First-principles data

| Crystal | Space group | Case | Functional | Result |
|---|---|---|---|---|
| Ga$_5$InP$_4$Sb$_2$ | P3m1 | - | GGA-PBEsol | formation energy -0.20 eV/atom |
| TaSn2PtS8 | P2/m | +0.5% biaxial strain in the (001) plane | r2SCAN+rVV10 | longest distance from Sn to its first shell of neighbours 2.560 Å; strain normal to the (001) plane -0.437 % |
| Pt$_3$SSe$_9$Sn$_2$ | Cm | - | r2SCAN+rVV10 | calculated smallest direct gap 0.951 eV |
| MnNiRhTa | I$\bar{4}$m2 | ε_[001] = -0.75%, uniaxial | GGA-PBEsol | magnetic moment 0.00 μB/atom |